Relaxed structures from a DFT study of Mn on W's site at the 1/2⟨111⟩ edge dislocation in W (Im-3m)

They can include metastable forms and reference structures, such as a clean host or a free molecule. Learned potentials proposed many of the starting structures, and made any amorphous part.

The defect in the dipole's cell (MnW608, net moment 2.4 μB), relaxed in PBEsol with the first 430 atoms held:
609
Lattice="39.8148 0 0 0.4843 31.2347 -2.5757 0 0 7.7272" pbc="T T T"
W 19.298 15.622 -1.289
W 0.711 15.689 -1.291
W 3.355 15.82 -1.294
W 16.659 15.759 -1.286
W 6.01 15.929 -1.294
W 14.012 15.882 -1.284
W 8.679 15.984 -1.291
W 11.351 15.967 -1.287
W 0.592 20.234 -1.29
W 19.429 20.182 -1.291
W 3.272 20.339 -1.292
W 16.762 20.297 -1.286
W 5.967 20.417 -1.292
W 11.377 20.444 -1.288
W 14.076 20.389 -1.286
W 8.672 20.455 -1.29
W 3.152 24.807 -1.289
W 16.925 24.777 -1.291
W 5.909 24.88 -1.291
W 8.663 24.918 -1.29
W 11.415 24.911 -1.289
W 14.168 24.861 -1.289
W 40.011 29.091 -1.287
W 3.028 29.21 -1.289
W 17.08 29.177 -1.29
W 5.849 29.31 -1.29
W 14.257 29.289 -1.29
W 8.653 29.368 -1.291
W 11.45 29.361 -1.29
W 5.374 9.097 -0.057
W 7.901 9.272 -0.063
W 0.574 0.068 -0.001
W 17.627 0.074 -0.002
W 3.426 0.197 -0.001
W 14.772 0.211 -0.003
W 6.273 0.311 -0.003
W 11.928 0.324 0
W 9.102 0.365 -0.002
W 26.237 4.12 -0.001
W 29.012 4.095 0
W 31.789 4.123 0.001
W 23.455 4.192 0
W 34.573 4.195 0
W 20.657 4.295 0.002
W 37.372 4.295 -0.003
W 0.37 4.408 -0.006
W 17.84 4.415 0.005
W 3.21 4.536 -0.01
W 14.991 4.553 0.006
W 6.105 4.687 -0.01
W 12.079 4.715 -0.001
W 9.093 4.819 0
W 23.569 8.638 -0.002
W 26.292 8.576 -0.002
W 29.019 8.553 -0.001
W 31.748 8.574 0.001
W 34.474 8.634 0.002
W 20.855 8.729 0.001
W 37.193 8.722 -0.002
W 18.154 8.838 0.008
W 39.901 8.827 -0.008
W 2.76 8.949 -0.023
W 15.489 8.968 0.026
W 10.375 9.293 0.041
W 29.024 13.022 -0.001
W 31.713 13.048 0.002
W 23.664 13.137 -0.005
W 26.338 13.055 -0.004
W 34.39 13.124 0.003
W 37.052 13.234 0.002
W 21.007 13.252 -0.003
W 18.364 13.384 -0.001
W 39.701 13.363 0
W 2.523 13.502 -0.004
W 15.731 13.528 0.002
W 5.157 13.643 -0.005
W 7.801 13.742 -0.004
W 13.098 13.666 0.002
W 10.452 13.753 0
W 18.472 17.949 0.001
W 39.592 17.923 -0.003
W 2.43 18.047 -0.005
W 5.097 18.148 -0.005
W 15.82 18.071 0.002
W 7.779 18.21 -0.003
W 10.468 18.217 0
W 13.151 18.166 0.002
W 18.644 22.481 -0.005
W 2.308 22.552 -0.002
W 5.031 22.632 -0.004
W 15.933 22.578 -0.001
W 7.758 22.681 -0.003
W 10.486 22.687 -0.001
W 13.212 22.651 0
W 18.875 26.91 -0.005
W 2.158 26.983 0
W 16.072 27.02 -0.002
W 4.952 27.076 -0.002
W 7.733 27.134 -0.003
W 10.508 27.145 -0.002
W 13.285 27.104 -0.001
W 38.972 31.217 -0.001
W 12.895 9.13 0.063
W 7.845 6.914 1.249
W 22.458 2.027 1.288
W 36.509 2.071 1.286
W 19.623 2.152 1.289
W 39.346 2.193 1.285
W 2.385 2.325 1.284
W 16.77 2.29 1.288
W 13.895 2.44 1.286
W 5.261 2.468 1.286
W 8.141 2.579 1.282
W 11.014 2.568 1.288
W 28.098 6.325 1.287
W 30.85 6.332 1.288
W 22.591 6.436 1.289
W 25.346 6.362 1.287
W 33.605 6.383 1.288
W 19.829 6.534 1.292
W 36.365 6.465 1.286
W 17.058 6.646 1.3
W 39.13 6.564 1.281
W 2.091 6.674 1.271
W 4.908 6.789 1.259
W 14.248 6.765 1.31
W 11.331 6.902 1.325
W 25.418 10.831 1.284
W 28.12 10.79 1.286
W 30.826 10.796 1.288
W 33.528 10.847 1.29
W 22.728 10.913 1.284
W 36.219 10.936 1.29
W 20.054 11.022 1.287
W 38.894 11.047 1.287
W 17.401 11.149 1.293
W 1.731 11.175 1.279
W 4.355 11.326 1.27
W 14.775 11.3 1.302
W 6.958 11.479 1.267
W 9.565 11.543 1.288
W 12.173 11.461 1.306
W 22.818 15.442 1.283
W 36.124 15.464 1.291
W 20.178 15.576 1.285
W 38.766 15.598 1.287
W 1.592 15.734 1.284
W 17.539 15.714 1.289
W 14.896 15.844 1.292
W 4.239 15.86 1.281
W 12.24 15.945 1.29
W 6.899 15.955 1.283
W 9.57 15.986 1.287
W 1.483 20.271 1.284
W 17.653 20.261 1.288
W 4.169 20.369 1.283
W 6.868 20.435 1.285
W 12.278 20.431 1.289
W 14.973 20.361 1.29
W 9.574 20.457 1.287
W 1.309 24.746 1.289
W 17.845 24.745 1.283
W 4.072 24.835 1.286
W 15.086 24.836 1.286
W 6.828 24.898 1.285
W 9.58 24.921 1.286
W 12.332 24.899 1.287
W 1.141 29.131 1.288
W 18.025 29.135 1.285
W 3.97 29.246 1.286
W 6.786 29.336 1.285
W 12.383 29.343 1.285
W 15.196 29.255 1.286
W 9.586 29.374 1.285
W 3.644 8.994 2.544
W 6.228 9.16 2.504
W 8.746 9.3 2.54
W 18.579 0.028 2.575
W 1.525 0.112 2.575
W 4.377 0.238 2.574
W 15.724 0.166 2.573
W 7.218 0.338 2.571
W 12.874 0.291 2.574
W 10.042 0.362 2.574
W 27.163 4.106 2.575
W 29.937 4.099 2.576
W 32.716 4.143 2.576
W 24.384 4.164 2.575
W 35.505 4.226 2.575
W 21.591 4.258 2.577
W 38.308 4.331 2.572
W 1.313 4.449 2.568
W 18.781 4.373 2.579
W 15.946 4.505 2.583
W 4.167 4.583 2.566
W 7.089 4.737 2.574
W 13.058 4.661 2.581
W 10.076 4.81 2.566
W 24.476 8.614 2.573
W 27.2 8.563 2.574
W 29.928 8.555 2.576
W 32.656 8.59 2.577
W 21.758 8.696 2.575
W 35.381 8.661 2.577
W 19.052 8.8 2.581
W 38.098 8.755 2.572
W 0.982 8.865 2.564
W 16.375 8.921 2.593
W 13.754 9.07 2.625
W 11.222 9.255 2.642
W 27.232 13.038 2.573
W 29.921 13.024 2.576
W 24.554 13.105 2.571
W 32.607 13.068 2.578
W 21.891 13.211 2.572
W 35.28 13.158 2.579
W 19.244 13.339 2.574
W 37.936 13.276 2.577
W 0.766 13.408 2.574
W 16.608 13.479 2.577
W 3.401 13.55 2.571
W 13.976 13.623 2.578
W 6.037 13.683 2.571
W 11.336 13.732 2.577
W 8.685 13.758 2.573
W 19.353 17.905 2.576
W 0.66 17.966 2.572
W 16.705 18.033 2.577
W 3.317 18.084 2.57
W 14.043 18.138 2.578
W 5.99 18.174 2.571
W 8.675 18.219 2.573
W 11.364 18.205 2.576
W 16.838 22.548 2.574
W 3.215 22.581 2.572
W 14.12 22.63 2.576
W 5.939 22.653 2.572
W 8.667 22.688 2.573
W 11.395 22.68 2.575
W 3.09 27.016 2.574
W 17.005 26.986 2.572
W 5.88 27.1 2.573
W 8.658 27.144 2.573
W 11.433 27.137 2.574
W 14.212 27.08 2.574
W 20.015 31.216 2.575
W 3.022 6.712 3.841
W 5.87 6.835 3.829
W 5.223 11.382 3.842
W 7.826 11.514 3.846
W 20.57 2.109 3.864
W 37.454 2.111 3.861
W 0.48 2.236 3.86
W 17.724 2.243 3.864
W 3.342 2.372 3.86
W 14.856 2.39 3.862
W 6.223 2.512 3.862
W 11.973 2.532 3.86
W 9.099 2.584 3.859
W 26.263 6.345 3.862
W 29.015 6.322 3.863
W 31.768 6.345 3.864
W 23.51 6.408 3.863
W 34.524 6.407 3.863
W 20.75 6.499 3.866
W 37.286 6.497 3.86
W 0.238 6.599 3.854
W 17.984 6.607 3.872
W 15.193 6.724 3.884
W 8.96 6.919 3.85
W 12.319 6.864 3.899
W 26.318 10.813 3.861
W 29.022 10.786 3.862
W 31.728 10.808 3.864
W 23.624 10.882 3.859
W 34.427 10.874 3.866
W 20.943 10.983 3.861
W 37.113 10.971 3.865
W 18.283 11.105 3.866
W 39.78 11.088 3.86
W 2.609 11.222 3.852
W 15.648 11.246 3.874
W 13.041 11.413 3.883
W 10.437 11.53 3.874
W 21.058 15.53 3.86
W 37.005 15.508 3.865
W 39.646 15.643 3.862
W 18.419 15.668 3.863
W 2.473 15.778 3.858
W 15.778 15.802 3.867
W 5.124 15.897 3.857
W 13.127 15.916 3.867
W 7.788 15.974 3.86
W 10.46 15.981 3.864
W 18.542 20.222 3.863
W 2.377 20.306 3.859
W 15.868 20.331 3.865
W 5.068 20.395 3.859
W 7.77 20.447 3.861
W 13.178 20.412 3.865
W 10.476 20.453 3.863
W 2.231 24.778 3.863
W 16.005 24.808 3.861
W 4.99 24.859 3.861
W 7.746 24.911 3.861
W 10.498 24.919 3.862
W 13.25 24.882 3.862
W 18.971 29.092 3.86
W 2.086 29.171 3.863
W 16.137 29.217 3.861
W 4.91 29.28 3.861
W 13.319 29.319 3.861
W 7.72 29.356 3.861
W 10.518 29.371 3.861
W 16.676 0.12 5.149
W 5.325 0.277 5.149
W 13.822 0.253 5.149
W 8.161 0.356 5.148
W 36.438 4.259 5.149
W 39.246 4.369 5.146
W 2.259 4.491 5.142
W 5.133 4.634 5.141
W 11.078 4.768 5.137
W 25.384 8.593 5.149
W 39.001 8.79 5.146
W 1.873 8.905 5.135
W 4.513 9.043 5.108
W 7.064 9.223 5.073
W 28.128 13.027 5.149
W 25.445 13.078 5.147
W 22.777 13.173 5.147
W 20.125 13.295 5.148
W 1.645 13.455 5.149
W 4.278 13.598 5.146
W 6.918 13.717 5.147
W 38.711 17.879 5.149
W 1.544 18.008 5.147
W 4.206 18.118 5.146
W 6.884 18.195 5.147
W 17.742 22.515 5.148
W 4.122 22.608 5.147
W 6.848 22.669 5.148
W 17.939 26.949 5.147
W 6.806 27.119 5.148
W 9.583 27.148 5.149
W 15.141 27.052 5.149
W 39.438 0.025 5.15
W 2.475 0.155 5.151
W 10.984 0.347 5.151
W 25.311 4.14 5.151
W 28.088 4.098 5.151
W 30.863 4.108 5.152
W 22.524 4.224 5.152
W 33.644 4.167 5.151
W 19.72 4.334 5.154
W 16.896 4.459 5.158
W 14.028 4.606 5.156
W 8.095 4.783 5.159
W 28.11 8.556 5.15
W 30.838 8.562 5.152
W 33.565 8.611 5.153
W 22.663 8.666 5.15
W 36.287 8.69 5.151
W 19.952 8.763 5.154
W 17.263 8.878 5.163
W 14.616 9.017 5.187
W 12.057 9.2 5.225
W 9.556 9.3 5.156
W 30.817 13.033 5.152
W 33.499 13.094 5.154
W 36.167 13.195 5.154
W 38.819 13.319 5.152
W 17.486 13.431 5.151
W 14.854 13.577 5.154
W 12.218 13.703 5.154
W 9.568 13.762 5.15
W 20.233 17.86 5.15
W 17.589 17.992 5.153
W 14.932 18.106 5.154
W 9.572 18.221 5.15
W 12.259 18.189 5.153
W 1.403 22.52 5.151
W 15.027 22.606 5.151
W 9.577 22.69 5.15
W 12.304 22.668 5.151
W 1.223 26.947 5.152
W 4.022 27.047 5.15
W 12.358 27.123 5.15
W 20.968 31.17 5.151
W 35.567 2.032 6.438
W 21.515 2.067 6.44
W 18.675 2.197 6.44
W 38.399 2.151 6.436
W 1.431 2.28 6.436
W 15.814 2.339 6.439
W 4.301 2.42 6.437
W 12.933 2.49 6.436
W 7.182 2.55 6.436
W 10.057 2.582 6.439
W 27.181 6.332 6.438
W 29.933 6.325 6.439
W 24.428 6.383 6.439
W 32.686 6.362 6.44
W 35.444 6.435 6.438
W 21.671 6.467 6.441
W 38.208 6.53 6.435
W 1.163 6.636 6.426
W 18.907 6.569 6.446
W 3.961 6.749 6.413
W 6.849 6.882 6.393
W 27.219 10.799 6.437
W 29.924 10.788 6.439
W 32.629 10.825 6.441
W 21.835 10.947 6.436
W 24.52 10.855 6.435
W 35.324 10.903 6.442
W 38.005 11.008 6.439
W 0.849 11.131 6.433
W 19.167 11.063 6.44
W 16.523 11.196 6.447
W 3.483 11.273 6.424
W 6.089 11.435 6.417
W 8.694 11.537 6.429
W 21.938 15.485 6.435
W 37.886 15.553 6.44
W 16.128 6.685 6.456
W 13.293 6.811 6.466
W 10.273 6.922 6.451
W 13.906 11.357 6.457
W 11.304 11.501 6.455
W 29.904 19.722 -1.275
W 27.302 19.758 -1.303
W 32.51 19.807 -1.267
W 24.695 19.892 -1.308
W 22.076 20.048 -1.298
W 35.117 19.966 -1.274
W 37.749 20.11 -1.283
W 28.251 24.314 -1.314
W 25.287 24.436 -1.32
W 34.632 24.49 -1.264
W 22.463 24.558 -1.307
W 37.433 24.605 -1.276
W 0.388 24.713 -1.285
W 19.688 24.674 -1.297
W 28.532 28.653 -1.294
W 31.404 28.674 -1.283
W 25.659 28.755 -1.289
W 34.287 28.814 -1.287
W 22.778 28.906 -1.29
W 19.919 29.048 -1.291
W 37.16 28.96 -1.286
W 31.737 24.354 -1.237
W 26.549 22.056 -0.074
W 26.383 17.548 -0.004
W 29.03 17.491 0
W 31.678 17.529 0.004
W 34.318 17.642 0.003
W 23.745 17.669 -0.005
W 21.112 17.813 -0.002
W 36.952 17.785 0.001
W 29.051 22.009 0.005
W 23.982 22.227 -0.036
W 34.093 22.192 0.044
W 36.728 22.335 0.016
W 21.334 22.366 -0.014
W 39.412 22.451 0.004
W 30.479 26.437 -0.006
W 27.506 26.474 0.012
W 24.558 26.641 -0.009
W 33.454 26.598 0.01
W 36.333 26.748 0.008
W 21.696 26.785 -0.009
W 39.164 26.873 0.003
W 27.61 30.894 -0.002
W 30.432 30.877 0.002
W 24.772 30.991 -0.001
W 33.265 30.958 0.001
W 21.919 31.124 0
W 36.117 31.084 -0.002
W 31.547 22.017 0.077
W 26.257 24.382 1.248
W 25.277 1.924 1.287
W 28.078 1.869 1.288
W 30.874 1.884 1.288
W 33.683 1.959 1.288
W 25.471 15.331 1.282
W 28.136 15.266 1.285
W 30.807 15.272 1.29
W 33.472 15.346 1.292
W 28.168 19.736 1.272
W 30.773 19.745 1.306
W 25.561 19.836 1.266
W 33.379 19.854 1.309
W 22.952 19.998 1.275
W 35.992 20.015 1.299
W 20.314 20.138 1.283
W 38.633 20.153 1.29
Mn 29.549 24.346 1.28
W 32.722 24.394 1.326
W 23.398 24.52 1.265
W 35.571 24.528 1.309
W 20.61 24.636 1.277
W 38.358 24.642 1.296
W 29.491 28.645 1.288
W 26.617 28.712 1.285
W 32.366 28.72 1.29
W 23.735 28.857 1.285
W 35.248 28.865 1.289
W 20.869 29.001 1.285
W 38.113 29.005 1.289
W 27.386 21.997 2.508
W 24.849 22.175 2.528
W 27.265 17.519 2.572
W 29.913 17.493 2.576
W 24.624 17.624 2.571
W 32.559 17.561 2.579
W 35.197 17.688 2.579
W 21.991 17.766 2.573
W 37.832 17.832 2.575
W 29.877 22.007 2.588
W 34.963 22.242 2.608
W 22.223 22.322 2.557
W 19.545 22.443 2.569
W 37.619 22.376 2.586
W 0.5 22.487 2.578
W 28.508 26.425 2.578
W 31.479 26.482 2.566
W 25.526 26.587 2.564
W 22.645 26.74 2.566
W 34.421 26.651 2.584
W 37.28 26.791 2.582
W 19.812 26.871 2.57
W 40.101 26.911 2.578
W 28.553 30.875 2.574
W 31.375 30.898 2.578
W 25.721 30.952 2.575
W 34.214 30.998 2.576
W 22.87 31.079 2.576
W 37.068 31.128 2.574
W 32.387 22.073 2.651
W 26.431 19.791 3.843
W 23.825 19.948 3.848
W 27.244 24.345 3.814
W 24.339 24.48 3.838
W 21.534 24.598 3.848
W 26.213 1.899 3.863
W 29.01 1.867 3.864
W 31.808 1.903 3.864
W 23.4 1.99 3.864
W 34.623 1.994 3.863
W 26.359 15.303 3.859
W 29.027 15.261 3.862
W 31.696 15.29 3.867
W 23.702 15.402 3.858
W 34.357 15.382 3.868
W 29.038 19.718 3.855
W 31.639 19.77 3.881
W 34.247 19.91 3.883
W 21.197 20.094 3.856
W 36.869 20.064 3.871
W 39.519 20.194 3.863
W 30.749 24.315 3.895
W 33.687 24.447 3.894
W 36.505 24.567 3.88
W 18.766 24.709 3.857
W 39.281 24.678 3.869
W 27.579 28.666 3.857
W 30.451 28.654 3.87
W 24.696 28.806 3.861
W 33.325 28.763 3.864
W 36.205 28.913 3.865
W 21.823 28.955 3.861
W 39.062 29.048 3.865
W 28.147 17.5 5.149
W 25.503 17.584 5.148
W 22.868 17.718 5.147
W 28.228 21.959 5.101
W 25.707 22.12 5.091
W 23.108 22.277 5.125
W 20.442 22.404 5.141
W 29.492 26.403 5.149
W 26.502 26.529 5.146
W 23.597 26.693 5.141
W 20.753 26.829 5.144
W 26.667 30.918 5.148
W 30.795 17.507 5.154
W 33.438 17.6 5.154
W 36.074 17.737 5.154
W 30.706 21.969 5.214
W 33.232 22.139 5.209
W 35.841 22.29 5.174
W 38.513 22.414 5.159
W 32.48 26.54 5.158
W 35.381 26.702 5.16
W 38.223 26.833 5.156
W 29.492 30.869 5.151
W 32.319 30.923 5.154
W 23.822 31.034 5.152
W 35.165 31.041 5.15
W 38.02 31.172 5.15
W 27.146 1.881 6.439
W 29.941 1.871 6.44
W 32.744 1.929 6.44
W 24.339 1.955 6.439
W 27.247 15.281 6.436
W 29.917 15.263 6.44
W 32.584 15.316 6.444
W 24.586 15.365 6.433
W 35.24 15.421 6.443
